Relaxed structures from a DFT study of hexafluorobutadiene adsorbed on hydroxylated β-Ga2O3(010), with 5.8 terminal OH and 5.8 bridging OH per nm²

They can include metastable forms and reference structures, such as a clean host or a free molecule. Learned potentials proposed many of the starting structures, and made any amorphous part.

A slab (C4F6Ga48H32O88), relaxed in r2SCAN+rVV10 with the first 64 atoms held:
178
Lattice="11.595 0 0 -2.9132 11.8541 0 0 0 33" pbc="T T F"
H 0.086 2.013 5
H 5.877 2.017 5.003
H 3.481 5.823 5.08
H 9.279 5.826 5.08
H 0.776 6.104 5.14
H 6.575 6.106 5.142
H 3.143 9.469 5.338
H 8.938 9.467 5.337
O 2.661 6.245 5.365
O 8.458 6.245 5.366
O -0.102 5.953 5.536
O 5.697 5.956 5.538
O 2.764 10.25 5.752
O 8.56 10.249 5.751
O -0.211 1.915 5.909
O 5.583 1.913 5.912
H -0.789 7.461 6.334
H 5.008 7.463 6.335
H 4.661 0.448 6.402
H 10.461 0.448 6.402
H -1.98 11.414 6.382
H 3.818 11.414 6.382
H 4.384 3.201 6.571
H 10.173 3.206 6.567
Ga 0.117 4.928 7.009
Ga 5.914 4.929 7.009
Ga 2.827 6.977 6.999
Ga 8.624 6.977 7
O 1.466 0.061 7.066
O 7.263 0.061 7.067
O -1.32 7.886 7.054
O 4.476 7.888 7.054
O 1.3 11.826 7.138
O 7.098 11.827 7.137
O 1.547 3.789 7.156
O 7.344 3.789 7.156
O 4.306 3.982 7.152
O 10.102 3.982 7.155
O 1.374 8.075 7.207
O 7.172 8.075 7.207
Ga 1.709 9.922 7.244
Ga 7.506 9.922 7.244
Ga 1.116 1.959 7.26
Ga 6.912 1.959 7.261
Ga 2.921 4.041 8.534
Ga 8.717 4.042 8.535
Ga 4.236 1.048 8.644
Ga 10.034 1.049 8.644
O 2.686 2.036 8.598
O 8.483 2.036 8.598
O 0.06 5.902 8.586
O 5.857 5.903 8.587
O 2.857 5.961 8.554
O 8.654 5.961 8.554
Ga -0.029 7.827 8.558
Ga 5.768 7.827 8.558
O 0.17 9.835 8.603
O 5.967 9.835 8.604
Ga -1.381 10.825 8.586
Ga 4.416 10.825 8.587
O 2.834 9.941 8.747
O 8.632 9.941 8.747
O 0.025 1.931 8.768
O 5.823 1.93 8.769
O 9.947 3.979 10.049
O -1.292 7.885 10.039
O 4.506 7.877 10.043
O 1.541 3.849 10.135
O 7.34 3.849 10.131
O 4.15 3.982 10.051
Ga -0.035 4.839 10.07
Ga 5.763 4.842 10.075
Ga 2.897 7.004 10.069
Ga 8.699 7.004 10.071
O 1.33 8.016 10.138
O 7.128 8.01 10.141
O 4.276 0.05 10.189
O 10.074 0.046 10.187
Ga 1.33 1.871 10.221
Ga 7.128 1.87 10.215
Ga 1.547 9.994 10.211
Ga 7.347 9.989 10.214
O -1.404 11.815 10.156
O 4.396 11.813 10.156
Ga 2.984 4.045 11.568
Ga 8.782 4.047 11.565
O 0.045 5.904 11.57
O 5.845 5.891 11.588
O 2.812 5.963 11.587
O 8.617 5.965 11.59
Ga -0.127 7.823 11.566
Ga 5.675 7.808 11.567
O 0.09 9.81 11.646
O 5.894 9.791 11.648
Ga 4.351 1.066 11.733
Ga 10.156 1.061 11.732
O 0.174 1.924 11.745
O 5.968 1.928 11.742
O 2.776 2.062 11.656
O 8.577 2.055 11.651
O 2.705 9.942 11.745
O 8.504 9.937 11.749
Ga -1.482 10.815 11.713
Ga 4.324 10.8 11.704
O 4.276 4.008 13.02
O 10.084 4.006 13.009
O -1.418 7.858 13.018
O 4.387 7.851 13.021
Ga 0.074 4.894 13.089
Ga 5.877 4.864 13.108
Ga 2.793 6.979 13.117
Ga 8.602 6.955 13.137
O 1.236 7.958 13.149
Ga 7.23 1.885 13.226
O 1.63 3.912 13.179
O 7.448 3.912 13.155
O 7.042 7.936 13.177
Ga 1.439 9.971 13.229
Ga 7.243 9.957 13.239
O 4.377 11.816 13.248
O 4.281 0.049 13.266
O 10.069 0.03 13.253
Ga 1.416 1.896 13.26
O -1.433 11.828 13.262
Ga 3.187 4.009 14.534
Ga 8.992 3.997 14.527
Ga 5.508 7.835 14.527
Ga -0.301 7.858 14.528
O 5.837 2.027 14.616
O 2.792 2.163 14.619
O 8.578 2.155 14.618
O 5.875 5.92 14.636
O 0.097 5.96 14.605
O 0.048 9.704 14.588
O 5.841 9.69 14.59
O 0.029 1.959 14.655
O 2.826 5.929 14.655
O 8.647 5.894 14.676
O 2.745 9.878 14.735
O 8.542 9.903 14.749
Ga 10.01 1.024 14.817
Ga 4.236 1.063 14.826
Ga -1.398 10.81 14.812
Ga 4.394 10.797 14.796
H -0.038 2.742 15.232
H 5.372 5.44 15.34
H -0.366 5.471 15.327
H 3.362 6.423 15.334
H 9.17 6.399 15.366
H 2.21 10.296 15.45
H 6.244 2.276 15.455
H 8.006 10.316 15.469
O 10.331 4.04 15.863
O 4.317 4.132 16.019
O -1.349 7.526 16.021
O 4.466 7.541 16.043
O 4.484 0.03 16.29
O 7.295 11.846 16.285
H -1.744 8.297 16.437
H 4.05 8.339 16.385
O -1.201 11.547 16.44
O 4.499 11.591 16.41
F 7.259 3.782 16.542
H 0.912 0.151 16.725
H 0.696 11.73 16.692
H 6.423 11.699 16.689
H 3.616 11.824 16.732
H 10.019 4.107 16.769
H 3.875 4.508 16.786
C 6.791 4.266 17.735
F 8.081 6.25 17.694
C 6.877 5.679 17.928
F 6.093 2.109 18.249
C 5.872 6.467 18.318
C 6.263 3.366 18.562
F 4.66 6.027 18.557
F 6.004 7.735 18.581
F 5.815 3.647 19.759

A slab (C4F6Ga48H32O88), relaxed in r2SCAN+rVV10 with the first 64 atoms held:
178
Lattice="11.595 0 0 -2.9132 11.8541 0 0 0 33" pbc="T T F"
H 0.086 2.013 5
H 5.877 2.017 5.003
H 3.481 5.823 5.08
H 9.279 5.826 5.08
H 0.776 6.104 5.14
H 6.575 6.106 5.142
H 3.143 9.469 5.338
H 8.938 9.467 5.337
O 2.661 6.245 5.365
O 8.458 6.245 5.366
O -0.102 5.953 5.536
O 5.697 5.956 5.538
O 2.764 10.25 5.752
O 8.56 10.249 5.751
O -0.211 1.915 5.909
O 5.583 1.913 5.912
H -0.789 7.461 6.334
H 5.008 7.463 6.335
H 4.661 0.448 6.402
H 10.461 0.448 6.402
H -1.98 11.414 6.382
H 3.818 11.414 6.382
H 4.384 3.201 6.571
H 10.173 3.206 6.567
Ga 0.117 4.928 7.009
Ga 5.914 4.929 7.009
Ga 2.827 6.977 6.999
Ga 8.624 6.977 7
O 1.466 0.061 7.066
O 7.263 0.061 7.067
O -1.32 7.886 7.054
O 4.476 7.888 7.054
O 1.3 11.826 7.138
O 7.098 11.827 7.137
O 1.547 3.789 7.156
O 7.344 3.789 7.156
O 4.306 3.982 7.152
O 10.102 3.982 7.155
O 1.374 8.075 7.207
O 7.172 8.075 7.207
Ga 1.709 9.922 7.244
Ga 7.506 9.922 7.244
Ga 1.116 1.959 7.26
Ga 6.912 1.959 7.261
Ga 2.921 4.041 8.534
Ga 8.717 4.042 8.535
Ga 4.236 1.048 8.644
Ga 10.034 1.049 8.644
O 2.686 2.036 8.598
O 8.483 2.036 8.598
O 0.06 5.902 8.586
O 5.857 5.903 8.587
O 2.857 5.961 8.554
O 8.654 5.961 8.554
Ga -0.029 7.827 8.558
Ga 5.768 7.827 8.558
O 0.17 9.835 8.603
O 5.967 9.835 8.604
Ga -1.381 10.825 8.586
Ga 4.416 10.825 8.587
O 2.834 9.941 8.747
O 8.632 9.941 8.747
O 0.025 1.931 8.768
O 5.823 1.93 8.769
O 4.151 3.979 10.047
O 9.947 3.978 10.048
O -1.293 7.881 10.039
O 4.505 7.879 10.042
O 1.542 3.847 10.132
O 7.339 3.849 10.133
Ga -0.036 4.837 10.068
Ga 5.763 4.84 10.072
Ga 2.898 7.002 10.073
Ga 8.695 7.004 10.071
O 1.331 8.014 10.139
O 7.127 8.014 10.141
O 4.276 0.047 10.187
O 10.072 0.049 10.188
Ga 1.329 1.867 10.219
Ga 7.127 1.869 10.22
Ga 1.551 9.992 10.214
Ga 7.346 9.993 10.212
O -1.401 11.813 10.157
O 4.395 11.814 10.159
Ga 2.984 4.042 11.559
Ga 8.78 4.045 11.562
O 0.049 5.902 11.568
O 5.846 5.901 11.576
O 2.815 5.959 11.591
O 8.613 5.962 11.589
Ga -0.125 7.819 11.563
Ga 5.67 7.819 11.57
O 0.092 9.799 11.647
O 5.888 9.801 11.648
Ga 4.353 1.065 11.729
Ga 10.148 1.066 11.732
O 0.171 1.922 11.741
O 5.968 1.925 11.741
O 2.776 2.059 11.657
O 8.571 2.062 11.658
O 2.709 9.938 11.749
O 8.503 9.941 11.746
Ga -1.478 10.81 11.713
Ga 4.319 10.814 11.716
O 4.288 4.005 13.003
O 10.087 4.003 13
O -1.412 7.848 13.016
O 4.391 7.84 13.028
Ga 0.078 4.892 13.086
Ga 5.874 4.893 13.096
Ga 2.805 6.957 13.136
Ga 8.598 6.962 13.132
O 4.266 0.029 13.248
O 1.633 3.906 13.167
O 7.43 3.912 13.172
O 1.249 7.944 13.165
O 7.04 7.942 13.169
Ga 1.444 9.954 13.233
Ga 7.236 9.962 13.23
O 10.058 0.036 13.253
Ga 1.404 1.893 13.256
Ga 7.207 1.901 13.257
O -1.435 11.827 13.262
O 4.355 11.833 13.265
Ga 3.194 3.99 14.509
Ga 9.008 3.994 14.52
Ga -0.298 7.846 14.529
Ga 5.511 7.854 14.545
O 0.017 1.968 14.642
O 5.814 1.97 14.643
O 2.773 2.158 14.634
O 8.576 2.166 14.634
O 0.108 5.949 14.609
O 5.888 5.94 14.632
O 0.041 9.695 14.583
O 5.831 9.704 14.576
O 2.855 5.881 14.668
O 8.66 5.885 14.659
O 8.54 9.893 14.728
Ga 4.206 1.022 14.809
Ga 10.003 1.026 14.822
O 2.736 9.897 14.754
Ga -1.406 10.8 14.807
Ga 4.391 10.808 14.811
H -0.034 2.74 15.235
H 5.742 2.764 15.203
H -0.356 5.457 15.33
H 5.432 5.473 15.366
H 3.387 6.388 15.352
H 9.178 6.391 15.35
H 2.2 10.326 15.465
H 8.006 10.288 15.457
O 4.472 4.037 15.904
O 10.333 4.044 15.869
O -1.351 7.522 16.022
O 4.393 7.543 16.007
O 4.422 0.008 16.287
H 3.891 8.318 16.28
O 7.319 11.85 16.287
F 7.307 7.867 16.405
H -1.788 8.305 16.371
O -1.252 11.523 16.446
O 4.557 11.529 16.45
H 0.834 0.082 16.725
H 6.656 0.109 16.732
H 4.172 3.674 16.741
H 0.631 11.698 16.676
H 6.444 11.694 16.686
H 10.011 4.11 16.772
F 7.897 5.216 17.435
C 6.987 7.41 17.65
C 6.85 5.996 17.813
C 5.785 5.38 18.326
F 6.817 9.617 18.363
F 5.74 4.089 18.553
C 6.789 8.333 18.59
F 4.689 5.982 18.699
F 6.518 8.053 19.839

A slab (C4F6Ga48H32O88), relaxed in r2SCAN+rVV10 with the first 64 atoms held:
178
Lattice="11.595 0 0 -2.9132 11.8541 0 0 0 33" pbc="T T F"
H 0.086 2.013 5
H 5.877 2.017 5.003
H 3.481 5.823 5.08
H 9.279 5.826 5.08
H 0.776 6.104 5.14
H 6.575 6.106 5.142
H 3.143 9.469 5.338
H 8.938 9.467 5.337
O 2.661 6.245 5.365
O 8.458 6.245 5.366
O -0.102 5.953 5.536
O 5.697 5.956 5.538
O 2.764 10.25 5.752
O 8.56 10.249 5.751
O -0.211 1.915 5.909
O 5.583 1.913 5.912
H -0.789 7.461 6.334
H 5.008 7.463 6.335
H 4.661 0.448 6.402
H 10.461 0.448 6.402
H -1.98 11.414 6.382
H 3.818 11.414 6.382
H 4.384 3.201 6.571
H 10.173 3.206 6.567
Ga 0.117 4.928 7.009
Ga 5.914 4.929 7.009
Ga 2.827 6.977 6.999
Ga 8.624 6.977 7
O 1.466 0.061 7.066
O 7.263 0.061 7.067
O -1.32 7.886 7.054
O 4.476 7.888 7.054
O 1.3 11.826 7.138
O 7.098 11.827 7.137
O 1.547 3.789 7.156
O 7.344 3.789 7.156
O 4.306 3.982 7.152
O 10.102 3.982 7.155
O 1.374 8.075 7.207
O 7.172 8.075 7.207
Ga 1.709 9.922 7.244
Ga 7.506 9.922 7.244
Ga 1.116 1.959 7.26
Ga 6.912 1.959 7.261
Ga 2.921 4.041 8.534
Ga 8.717 4.042 8.535
Ga 4.236 1.048 8.644
Ga 10.034 1.049 8.644
O 2.686 2.036 8.598
O 8.483 2.036 8.598
O 0.06 5.902 8.586
O 5.857 5.903 8.587
O 2.857 5.961 8.554
O 8.654 5.961 8.554
Ga -0.029 7.827 8.558
Ga 5.768 7.827 8.558
O 0.17 9.835 8.603
O 5.967 9.835 8.604
Ga -1.381 10.825 8.586
Ga 4.416 10.825 8.587
O 2.834 9.941 8.747
O 8.632 9.941 8.747
O 0.025 1.931 8.768
O 5.823 1.93 8.769
O 4.15 3.979 10.047
O 9.949 3.978 10.046
O -1.292 7.882 10.041
O 4.505 7.881 10.04
O 1.541 3.847 10.133
O 7.339 3.847 10.131
Ga -0.035 4.838 10.068
Ga 5.763 4.838 10.069
Ga 2.897 7.003 10.073
Ga 8.696 7.004 10.072
O 1.33 8.015 10.141
O 7.129 8.015 10.141
O 4.274 0.046 10.186
O 10.074 0.047 10.188
Ga 1.329 1.868 10.22
Ga 7.128 1.867 10.218
Ga 1.55 9.991 10.214
Ga 7.348 9.992 10.215
O -1.402 11.813 10.159
O 4.396 11.812 10.159
Ga 2.983 4.043 11.56
Ga 8.782 4.042 11.559
O 0.049 5.904 11.568
O 5.848 5.904 11.569
O 2.815 5.961 11.592
O 8.614 5.96 11.589
Ga -0.129 7.821 11.569
Ga 5.671 7.82 11.566
O 5.889 9.799 11.65
Ga 4.353 1.065 11.727
Ga 10.151 1.061 11.733
O 0.173 1.919 11.743
O 5.97 1.922 11.738
O 2.775 2.06 11.658
O 8.575 2.058 11.656
O 0.091 9.801 11.652
O 2.706 9.94 11.749
Ga -1.477 10.815 11.718
Ga 4.319 10.811 11.715
O 8.505 9.943 11.752
O 4.293 4.005 12.998
O 10.091 4.002 12.996
O -1.41 7.843 13.025
O 4.384 7.846 13.02
Ga 0.079 4.895 13.086
Ga 5.88 4.892 13.087
Ga 2.799 6.959 13.137
Ga 8.6 6.955 13.135
O 4.262 0.034 13.247
O 1.635 3.912 13.167
O 7.435 3.908 13.161
O 1.244 7.943 13.168
O 7.046 7.946 13.168
Ga 1.44 9.958 13.235
Ga 7.241 9.956 13.238
O 10.064 0.03 13.256
Ga 1.408 1.899 13.258
Ga 7.21 1.895 13.251
O -1.437 11.829 13.272
O 4.363 11.828 13.264
Ga 3.211 3.995 14.512
Ga 9.005 3.992 14.508
Ga -0.29 7.844 14.545
Ga 5.497 7.85 14.533
O 0.023 1.965 14.647
O 5.822 1.978 14.63
O 2.778 2.168 14.631
O 8.578 2.164 14.631
O 0.089 5.944 14.616
O 5.902 5.95 14.61
O 0.038 9.694 14.591
O 5.837 9.697 14.585
O 2.86 5.883 14.67
O 8.645 5.876 14.667
O 2.74 9.902 14.738
Ga 4.216 1.037 14.803
Ga 10.006 1.026 14.82
O 8.535 9.898 14.763
Ga -1.403 10.802 14.815
Ga 4.392 10.806 14.813
H -0.042 2.748 15.225
H 5.766 2.751 15.221
H -0.364 5.443 15.337
H 5.445 5.466 15.338
H 9.185 6.396 15.342
H 3.382 6.393 15.358
H 2.206 10.292 15.467
H 7.998 10.341 15.467
O 4.532 4.041 15.868
O 10.326 4.037 15.865
O -1.444 7.544 15.989
O 4.446 7.518 16.026
H -1.972 8.316 16.218
O 4.413 0.033 16.285
O 7.321 11.847 16.285
F 1.462 7.706 16.443
H 4.03 8.293 16.414
O 4.562 11.548 16.44
O -1.242 11.519 16.462
H 0.848 0.087 16.742
H 6.447 11.688 16.685
H 0.61 11.759 16.661
H 6.638 0.061 16.753
H 4.229 3.995 16.779
H 10.025 4.014 16.777
C 1.024 7.92 17.719
F 0.321 5.702 17.81
C 1.143 9.257 18.211
F 2.377 9.807 18.162
C 0.497 6.88 18.356
C 0.132 9.986 18.689
F -1.099 9.553 18.766
F 0.27 11.185 19.187
F 0.06 6.918 19.59

A slab (C4F6Ga48H32O88), relaxed in r2SCAN+rVV10 with the first 64 atoms held:
178
Lattice="11.595 0 0 -2.9132 11.8541 0 0 0 33" pbc="T T F"
H 0.086 2.013 5
H 5.877 2.017 5.003
H 3.481 5.823 5.08
H 9.279 5.826 5.08
H 0.776 6.104 5.14
H 6.575 6.106 5.142
H 3.143 9.469 5.338
H 8.938 9.467 5.337
O 2.661 6.245 5.365
O 8.458 6.245 5.366
O -0.102 5.953 5.536
O 5.697 5.956 5.538
O 2.764 10.25 5.752
O 8.56 10.249 5.751
O -0.211 1.915 5.909
O 5.583 1.913 5.912
H -0.789 7.461 6.334
H 5.008 7.463 6.335
H 4.661 0.448 6.402
H 10.461 0.448 6.402
H -1.98 11.414 6.382
H 3.818 11.414 6.382
H 4.384 3.201 6.571
H 10.173 3.206 6.567
Ga 0.117 4.928 7.009
Ga 5.914 4.929 7.009
Ga 2.827 6.977 6.999
Ga 8.624 6.977 7
O 1.466 0.061 7.066
O 7.263 0.061 7.067
O -1.32 7.886 7.054
O 4.476 7.888 7.054
O 1.3 11.826 7.138
O 7.098 11.827 7.137
O 1.547 3.789 7.156
O 7.344 3.789 7.156
O 4.306 3.982 7.152
O 10.102 3.982 7.155
O 1.374 8.075 7.207
O 7.172 8.075 7.207
Ga 1.709 9.922 7.244
Ga 7.506 9.922 7.244
Ga 1.116 1.959 7.26
Ga 6.912 1.959 7.261
Ga 2.921 4.041 8.534
Ga 8.717 4.042 8.535
Ga 4.236 1.048 8.644
Ga 10.034 1.049 8.644
O 2.686 2.036 8.598
O 8.483 2.036 8.598
O 0.06 5.902 8.586
O 5.857 5.903 8.587
O 2.857 5.961 8.554
O 8.654 5.961 8.554
Ga -0.029 7.827 8.558
Ga 5.768 7.827 8.558
O 0.17 9.835 8.603
O 5.967 9.835 8.604
Ga -1.381 10.825 8.586
Ga 4.416 10.825 8.587
O 2.834 9.941 8.747
O 8.632 9.941 8.747
O 0.025 1.931 8.768
O 5.823 1.93 8.769
O 4.151 3.977 10.048
O 9.948 3.98 10.047
O -1.293 7.881 10.039
O 4.503 7.881 10.037
O 1.541 3.846 10.133
O 7.339 3.847 10.134
Ga -0.035 4.838 10.069
Ga 5.762 4.837 10.069
Ga 2.897 7.003 10.071
Ga 8.695 7.003 10.072
O 1.33 8.016 10.14
O 7.128 8.015 10.139
O 4.276 0.049 10.19
O 10.072 0.049 10.189
Ga 1.329 1.868 10.221
Ga 7.127 1.868 10.222
Ga 1.55 9.994 10.214
Ga 7.348 9.994 10.213
O -1.401 11.813 10.157
O 4.396 11.813 10.159
Ga 2.984 4.04 11.563
Ga 8.783 4.042 11.562
O 0.048 5.905 11.569
O 5.846 5.902 11.57
O 2.812 5.956 11.586
O 8.611 5.96 11.59
Ga -0.127 7.822 11.565
Ga 5.671 7.819 11.559
O 0.091 9.801 11.649
Ga 4.354 1.064 11.735
Ga 10.151 1.063 11.735
O 0.172 1.92 11.743
O 5.972 1.921 11.747
O 2.777 2.06 11.66
O 8.574 2.06 11.661
O 5.888 9.799 11.651
O 2.706 9.944 11.749
O 8.505 9.941 11.747
Ga -1.478 10.814 11.714
Ga 4.32 10.814 11.716
O 4.294 4.011 13.003
O 10.088 4.011 13
O -1.416 7.847 13.02
O 4.375 7.843 13.006
Ga 0.081 4.894 13.088
Ga 5.881 4.897 13.092
Ga 2.793 6.949 13.131
Ga 8.596 6.958 13.133
O 1.635 3.909 13.168
O 7.435 3.913 13.175
O 1.245 7.946 13.163
O 7.039 7.942 13.159
Ga 1.445 9.96 13.237
Ga 7.241 9.955 13.233
O 4.266 0.034 13.258
O 10.058 0.027 13.254
Ga 1.409 1.898 13.261
Ga 7.21 1.896 13.263
O -1.434 11.829 13.265
O 4.363 11.826 13.269
Ga 3.214 3.996 14.52
Ga 9.007 3.996 14.519
Ga -0.299 7.849 14.529
Ga 5.484 7.844 14.515
O 0.025 1.959 14.644
O 5.821 1.969 14.649
O 2.785 2.169 14.636
O 8.582 2.165 14.636
O 0.105 5.957 14.611
O 5.908 5.957 14.62
O 0.04 9.694 14.584
O 5.838 9.685 14.595
O 2.847 5.882 14.669
O 8.66 5.893 14.675
O 8.54 9.887 14.738
Ga 4.211 1.028 14.824
Ga 10.008 1.021 14.82
O 2.738 9.897 14.755
Ga -1.405 10.802 14.809
Ga 4.395 10.8 14.814
H 5.78 2.739 15.244
H -0.063 2.757 15.203
H -0.343 5.456 15.335
H 5.445 5.452 15.335
H 3.384 6.403 15.345
H 9.2 6.403 15.349
H 2.204 10.335 15.464
H 8.007 10.302 15.46
O 10.365 4.032 15.835
O 4.544 4.058 15.867
O -1.36 7.538 16.029
O 4.378 7.531 15.981
H 3.907 8.308 16.298
O 1.52 11.84 16.281
O 7.32 11.839 16.282
H -1.801 8.33 16.353
O -1.243 11.526 16.445
O 4.568 11.539 16.443
H 0.848 0.09 16.73
H 6.665 0.111 16.731
H 10.069 3.978 16.747
H 0.646 11.684 16.681
H 6.445 11.688 16.683
H 4.261 4.119 16.783
F 7.757 4.779 17.355
F 7.744 8.815 17.478
C 6.714 8.12 17.911
C 7.907 5.965 18.003
C 6.745 6.799 18.104
F 5.692 8.882 18.178
F 10.153 5.462 18.383
F 5.612 6.185 18.501
C 9.107 6.239 18.517
F 9.381 7.317 19.201

A slab (C4F6Ga48H32O88), relaxed in r2SCAN+rVV10 with the first 64 atoms held:
178
Lattice="11.595 0 0 -2.9132 11.8541 0 0 0 33" pbc="T T F"
H 0.086 2.013 5
H 5.877 2.017 5.003
H 3.481 5.823 5.08
H 9.279 5.826 5.08
H 0.776 6.104 5.14
H 6.575 6.106 5.142
H 3.143 9.469 5.338
H 8.938 9.467 5.337
O 2.661 6.245 5.365
O 8.458 6.245 5.366
O -0.102 5.953 5.536
O 5.697 5.956 5.538
O 2.764 10.25 5.752
O 8.56 10.249 5.751
O -0.211 1.915 5.909
O 5.583 1.913 5.912
H -0.789 7.461 6.334
H 5.008 7.463 6.335
H 4.661 0.448 6.402
H 10.461 0.448 6.402
H -1.98 11.414 6.382
H 3.818 11.414 6.382
H 4.384 3.201 6.571
H 10.173 3.206 6.567
Ga 0.117 4.928 7.009
Ga 5.914 4.929 7.009
Ga 2.827 6.977 6.999
Ga 8.624 6.977 7
O 1.466 0.061 7.066
O 7.263 0.061 7.067
O -1.32 7.886 7.054
O 4.476 7.888 7.054
O 1.3 11.826 7.138
O 7.098 11.827 7.137
O 1.547 3.789 7.156
O 7.344 3.789 7.156
O 4.306 3.982 7.152
O 10.102 3.982 7.155
O 1.374 8.075 7.207
O 7.172 8.075 7.207
Ga 1.709 9.922 7.244
Ga 7.506 9.922 7.244
Ga 1.116 1.959 7.26
Ga 6.912 1.959 7.261
Ga 2.921 4.041 8.534
Ga 8.717 4.042 8.535
Ga 4.236 1.048 8.644
Ga 10.034 1.049 8.644
O 2.686 2.036 8.598
O 8.483 2.036 8.598
O 0.06 5.902 8.586
O 5.857 5.903 8.587
O 2.857 5.961 8.554
O 8.654 5.961 8.554
Ga -0.029 7.827 8.558
Ga 5.768 7.827 8.558
O 0.17 9.835 8.603
O 5.967 9.835 8.604
Ga -1.381 10.825 8.586
Ga 4.416 10.825 8.587
O 2.834 9.941 8.747
O 8.632 9.941 8.747
O 0.025 1.931 8.768
O 5.823 1.93 8.769
O 1.549 3.846 10.146
O 4.162 3.968 10.056
O 9.95 3.979 10.061
Ga -0.03 4.841 10.069
Ga 5.768 4.847 10.077
Ga 2.897 7.001 10.072
Ga 8.693 6.999 10.077
O -1.298 7.887 10.051
O 4.503 7.885 10.051
O 4.276 0.039 10.193
O 10.068 0.045 10.196
Ga 1.325 1.873 10.205
Ga 7.119 1.875 10.215
O 7.342 3.847 10.158
O 1.326 8.01 10.161
O 7.124 8.016 10.156
Ga 1.556 9.981 10.21
Ga 7.35 9.991 10.2
O -1.393 11.821 10.157
O 4.39 11.822 10.166
Ga 3.001 4.033 11.553
Ga 8.789 4.053 11.567
O 0.045 5.906 11.582
O 2.835 5.949 11.603
O 5.835 5.901 11.599
O 8.611 5.969 11.618
Ga -0.142 7.819 11.572
Ga 5.671 7.821 11.563
Ga 4.355 1.044 11.731
Ga 10.148 1.056 11.738
O 0.17 1.917 11.742
O 2.78 2.051 11.693
O 8.569 2.06 11.692
O 0.098 9.793 11.692
O 5.888 9.812 11.687
Ga -1.468 10.812 11.695
Ga 4.31 10.817 11.713
O 5.962 1.926 11.779
O 2.703 9.939 11.76
O 8.511 9.948 11.75
O 10.056 3.997 13.044
O 4.291 3.989 13.076
Ga 0.046 4.889 13.092
Ga 5.869 4.906 13.125
Ga 2.818 6.947 13.137
O -1.392 7.848 13.071
O 4.396 7.853 13.05
Ga 1.401 1.903 13.232
Ga 7.236 1.917 13.234
O 1.621 3.917 13.162
O 7.413 3.906 13.231
Ga 8.605 6.972 13.162
O 1.267 7.933 13.233
O 7.04 7.961 13.186
Ga 7.246 9.962 13.21
O 4.297 0.007 13.285
O 10.082 0.037 13.296
Ga 1.458 9.925 13.257
O -1.419 11.825 13.28
O 4.356 11.843 13.29
Ga 3.087 4.013 14.488
Ga 5.522 7.889 14.536
O 0.041 2.011 14.637
Ga 8.968 4.008 14.564
O 0.116 5.905 14.646
Ga -0.266 7.806 14.578
O 8.543 2.144 14.7
O 2.764 2.182 14.676
O 2.865 5.879 14.718
O 8.643 5.913 14.719
O 5.9 5.996 14.665
O 0.081 9.677 14.672
O 5.917 9.733 14.693
O 8.566 9.817 14.734
O 2.822 9.883 14.716
Ga -1.395 10.708 14.726
Ga 4.19 1.036 14.778
Ga 10.029 1.076 14.822
Ga 4.435 10.788 14.784
O 5.831 1.976 14.871
H -0.006 2.788 15.227
H 2.896 9.066 15.246
H -0.356 5.415 15.363
H 5.482 5.56 15.426
H 3.339 6.399 15.422
H 9.182 6.409 15.402
H 8.012 10.126 15.475
H 6.409 1.598 15.566
H 5.183 3.333 15.648
O 10.302 4.021 15.914
O 4.219 7.747 15.912
O 4.537 4.012 16
O -1.305 7.485 16.088
O 10.467 0.134 16.343
F 3.875 0.21 16.335
O 4.303 11.851 16.328
H -1.627 8.264 16.549
O -1.574 11.492 16.461
H 0.413 0.048 16.589
H 2.113 0.181 16.713
H 10.001 4.085 16.825
H 4.452 8.073 16.787
H 4.35 3.699 16.928
H 9.83 0.192 17.065
F 4.948 10.141 17.607
C 4.435 11.426 17.569
F 6.487 2.284 17.742
F 8.328 0.33 18.221
C 5.293 1.94 18.311
O 4.399 2.761 18.339
C 3.179 11.417 18.419
C 5.238 0.578 18.712
F 2.84 10.207 18.86
F 4.101 0.253 19.338
